- hexagonal Gd2O3 [P-3m1], +1.6% biaxial strain in the (11-20) plane: DFT (r2SCAN) net magnetic moment μ 2.80 μ_B/atom
- orthorhombic Cu3AsSeS3 [Aem2, no. 39]: DFT (r2SCAN) density of states within about 0.4 eV of the Fermi energy 0.215 states/eV per atom, E − E(Cm ordering) 0.732 meV atom⁻¹
- trigonal VPtS3Se [P3m1, no. 156], ferromagnetic: r2SCAN+D3(BJ) net magnetic moment μ 0.17 μ_B/atom
- Cu2CoSnS4 [Fmm2], -3% uniaxial strain along [010], other dimensions held: DFT (PBEsol) net magnetic moment μ 0.00 μ_B/atom
- Nb2Co7 [C2/m], at 15 GPa: DFT (r2SCAN) (remark: doubtful) calculated Eg 0.00 eV
- orthorhombic Nb2Ru5Al [Pmmm, no. 47]: DFT (r2SCAN) calculated Eg 0.00 eV
- cubic Ni2GaS4 [Fd-3m, no. 227]: OFR2 E_form -0.51 eV per atom
- orthorhombic VMoIr10 [Imm2, no. 44]: DFT (PBEsol) E_form -0.24 eV per atom